* W(110) with half a monolayer of O adsorbed at three-fold hollows in a (2×1) pattern, surface W atom (bonded to 2 H, O and 10 W; 1.2 Å below the adsorbate-free surface's top heavy atom) beside the adsorbed product of the step H2 → H* + H* (H2 dissociates at a bond to H), surface concentration Γ = 0.88 nm⁻²: RPBE ΔSCF on r²SCAN+rVV10 geometries (remark: its lab check passed, but had no case like this; the product may have lower forms) core-level W 4f7/2 binding energy (from the Fermi level, calibrated to one measured line) 31.61 eV, core-level W 4f7/2 binding-energy shift (relative to the substrate's own line) 0.22 eV